DFT results

formula & system & theory & remark & result \\
\hline
Si–Si bond oxidation in SiF3-SiH3 (Si cluster model) by aqueous HO2⁻ & multistep oxidation in 1 M etchant with 3 extra explicit solvent waters & ωB97M-V/SMD//B3LYP-D4 & this method missed its lab check; the change with temperature is unreliable & ΔG‡(80 °C, largest rise from reactants or any earlier minimum) 68.2 kJ mol⁻¹; log10 of the reaction rate per bond in 1/s from the Eyring equation at 80 °C with 1 M etchant 2.8 \\
the aqueous cleavage of the Si-Si bond of SiH2(OH)-Si(OH)3 (a cluster model of silicon) by F⁻ & 3 further explicit waters, etchant at 1 mol/L, associative path & ωB97M-V/SMD//B3LYP-D4 & this method missed its lab check; the change with temperature is unreliable & ΔG‡(80 °C, largest rise from reactants or any earlier minimum) 79.0 kJ mol⁻¹; log10 of the reaction rate per bond in 1/s from the Eyring equation at 80 °C with 1 M etchant 1.2 \\
Si(OH)3–NHCH3 + H2O (aqueous Si–N cleavage, SiCN cluster model) & 3 additional explicit water molecules, pure water, associative mechanism & ωB97M-V/SMD//B3LYP-D4 & this method missed its lab check; the change with temperature is unreliable; ωB97M-V's Si-N barriers are far below those from measured etch rates & ΔG‡(80 °C, largest rise from reactants or any earlier minimum) 62.3 kJ mol⁻¹; base-10 logarithm of the per-bond Eyring rate (s⁻¹) in neat water at 80 °C 3.7; ΔG‡(160 °C, largest rise from reactants or any earlier minimum) 78.0 kJ mol⁻¹; base-10 logarithm of the per-bond Eyring rate (s⁻¹) in neat water at 160 °C 3.6 \\
acidic hydrolysis of the Si-Si bond of Si(SiH3)(OH)2-SiH3 (Si cluster model) by H3O⁺(aq) & direct mechanism with no adduct intermediate, 3 additional explicit waters, etchant concentration 1 mol/L & ωB97M-V/SMD//B3LYP-D4 & this method missed its lab check; the change with temperature is unreliable; probably too high, as the hydronium must stay beside the bond & ΔG‡(80 °C, largest rise from reactants or any earlier minimum) 147.7 kJ mol⁻¹; log10 of the reaction rate per bond in 1/s from the Eyring equation at 80 °C with 1 M etchant -9.0; ΔG‡(160 °C, largest rise from reactants or any earlier minimum) 164.7 kJ mol⁻¹; log10 of the reaction rate per bond in 1/s from the Eyring equation at 160 °C with 1 M etchant -6.9 \\
aqueous cleavage of the B-O bond of B(OH)2-OSi(OH)3 (a cluster model of borosilicate glass) by HO2⁻ (keeping its O-O bond) & 1 M etchant, 3 more waters treated explicitly, associative channel & ωB97M-V/SMD//B3LYP-D4 & this method missed its lab check; the change with temperature is unreliable & ΔG‡(80 °C, largest rise from reactants or any earlier minimum) 49.3 kJ mol⁻¹; log10 of the reaction rate per bond in 1/s from the Eyring equation at 80 °C with 1 M etchant 5.6 \\
the aqueous cleavage of the Si-N bond of Si(NH2)2F-NH2 (a cluster model of silicon nitride) by H3PO4 & 3 further explicit waters, etchant at 1 mol/L, associative path & ωB97M-V/SMD//B3LYP-D4 & this method missed its lab check; the change with temperature is unreliable; ωB97M-V's Si-N barriers are far below those from measured etch rates & ΔG‡(80 °C, largest rise from reactants or any earlier minimum) 40.0 kJ mol⁻¹; log10 of the reaction rate per bond in 1/s from the Eyring equation at 80 °C with 1 M etchant 6.9; ΔG‡(160 °C, largest rise from reactants or any earlier minimum) 39.1 kJ mol⁻¹; log10 of the reaction rate per bond in 1/s from the Eyring equation at 160 °C with 1 M etchant 8.2 \\
reaction in which HF2⁻, accompanied by NH4⁺, splits the Si–N bond of the silicon nitride model fragment Si(OH)3-NH2 in an aqueous medium & reactants plus 3 explicit H2O, preformed etchant complex conc. 1 M, associative mechanism & ωB97M-V/SMD//B3LYP-D4 & this method missed its lab check; the change with temperature is unreliable; ωB97M-V's Si-N barriers are far below those from measured etch rates & ΔG‡(80 °C, largest rise from reactants or any earlier minimum) 31.4 kJ mol⁻¹; log₁₀(k_TST/s⁻¹) per bond (80 °C, [preassociated etchant] = 1 M) 8.2 \\
reaction of HF2⁻(aq) with the low-k SiOCH model cluster Si(CH3)(OH)2-OH that cleaves the Si–O bond & 1 M etchant, 3 more waters treated explicitly, associative channel & ωB97M-V/SMD//B3LYP-D4 & this method missed its lab check; the change with temperature is unreliable & ΔG‡(80 °C, largest rise from reactants or any earlier minimum) 74.5 kJ mol⁻¹; log10 of the reaction rate per bond in 1/s from the Eyring equation at 80 °C with 1 M etchant 1.8 \\
aqueous cleavage of the Si-Si bond of SiF-Si across the dimer of a nine-atom cage cut from Si(100) and capped with H (a cluster model of silicon) by water & neat H₂O, direct path not via an adduct, 3 added explicit H₂O & ωB97M-V/SMD//B3LYP-D4 & this method missed its lab check; the change with temperature is unreliable; a lower path may exist & ΔG‡(80 °C, largest rise from reactants or any earlier minimum) 91.5 kJ mol⁻¹; base-10 logarithm of the per-bond Eyring rate (s⁻¹) in neat water at 80 °C -0.7; ΔG‡(160 °C, largest rise from reactants or any earlier minimum) 105.6 kJ mol⁻¹; base-10 logarithm of the per-bond Eyring rate (s⁻¹) in neat water at 160 °C 0.2 \\
aqueous reaction Si(NHSiH3)2(OH)-NHSiH3 + H2F3⁻ (Si–N scission, SiN_x cluster model) & 1 M etchant, 3 more waters treated explicitly, associative channel & ωB97M-V/SMD//B3LYP-D4 & this method missed its lab check; the change with temperature is unreliable; ωB97M-V's Si-N barriers are far below those from measured etch rates & ΔG‡(80 °C, largest rise from reactants or any earlier minimum) 48.6 kJ mol⁻¹; log10 of the reaction rate per bond in 1/s from the Eyring equation at 80 °C with 1 M etchant 5.7 \\
HF-mediated hydrolysis of the Si–F bond on halogen-etched silicon in aqueous media (cluster model: SiH(SiH3)2–F) & direct mechanism with no adduct intermediate, 3 additional explicit waters, etchant concentration 1 mol/L & ωB97M-V/SMD//B3LYP-D4 & this method missed its lab check; the change with temperature is unreliable & ΔG‡(80 °C, largest rise from reactants or any earlier minimum) 78.6 kJ mol⁻¹; log10 of the reaction rate per bond in 1/s from the Eyring equation at 80 °C with 1 M etchant 1.2 \\
Ge–O bond cleavage in Ge(OH)3-OGe(OH)3 (GeO2 cluster model) by HO2⁻ in aqueous solution with the anion's O–O bond left intact & 1 M etchant, 3 more waters treated explicitly, associative channel & ωB97M-V/SMD//B3LYP-D4 & this method missed its lab check; the change with temperature is unreliable & ΔG‡(80 °C, largest rise from reactants or any earlier minimum) 47.2 kJ mol⁻¹; log10 of the reaction rate per bond in 1/s from the Eyring equation at 80 °C with 1 M etchant 5.9 \\
neutral Si–N hydrolysis of SiF3-N(SiH3)2 (Si3N4 cluster model) in water & 3 additional explicit water molecules, pure water, associative mechanism & ωB97M-V/SMD//B3LYP-D4 & this method missed its lab check; the change with temperature is unreliable; ωB97M-V's Si-N barriers are far below those from measured etch rates & ΔG‡(80 °C, largest rise from reactants or any earlier minimum) 41.7 kJ mol⁻¹; base-10 logarithm of the per-bond Eyring rate (s⁻¹) in neat water at 80 °C 6.7; ΔG‡(160 °C, largest rise from reactants or any earlier minimum) 57.0 kJ mol⁻¹; base-10 logarithm of the per-bond Eyring rate (s⁻¹) in neat water at 160 °C 6.1 \\
neutral hydrolysis of the Zr–N bond of ZrF3-NHZr(OH)3 (a model cluster for the oxidized zirconium nitride surface) in water & extra explicit H2O: 3, medium: pure water, reaction: hydrolysis & ωB97M-V/SMD//B3LYP-D4 & this method missed its lab check; the change with temperature is unreliable; the metal has fewer neighbors than in many solids, so may react far more easily than its film; the metal may hold too few waters; ωB97M-V's barriers on metals are below measured ones; forms with a further bridge, which can be much lower, were left out & ΔG‡(80 °C, largest rise from reactants or any earlier minimum) 77.8 kJ mol⁻¹; base-10 logarithm of the per-bond Eyring rate (s⁻¹) in neat water at 80 °C 1.4; ΔG‡(160 °C, largest rise from reactants or any earlier minimum) 78.3 kJ mol⁻¹; base-10 logarithm of the per-bond Eyring rate (s⁻¹) in neat water at 160 °C 3.5 \\
aqueous cleavage of the Si-Si bond of SiH3-SiH3 (a cluster model of silicon) by water (helped by HF) & direct mechanism with no adduct intermediate, 3 additional explicit waters, etchant concentration 1 mol/L & ωB97M-V/SMD//B3LYP-D4 & this method missed its lab check; the change with temperature is unreliable & ΔG‡(80 °C, largest rise from reactants or any earlier minimum) 146.3 kJ mol⁻¹; log10 of the reaction rate per bond in 1/s from the Eyring equation at 80 °C with 1 M etchant -8.8 \\
acid attack by aqueous H3O⁺ on the silicon nitride model cluster Si(NHSiH3)F2-NHSiH3 with hydrolysis of its Si–N bond & 1 M etchant, 3 more waters treated explicitly, associative channel & ωB97M-V/SMD//B3LYP-D4 & this method missed its lab check; the change with temperature is unreliable; ωB97M-V's Si-N barriers are far below those from measured etch rates & ΔG‡(80 °C, largest rise from reactants or any earlier minimum) 68.7 kJ mol⁻¹; log10 of the reaction rate per bond in 1/s from the Eyring equation at 80 °C with 1 M etchant 2.7; ΔG‡(160 °C, largest rise from reactants or any earlier minimum) 82.7 kJ mol⁻¹; log10 of the reaction rate per bond in 1/s from the Eyring equation at 160 °C with 1 M etchant 3.0 \\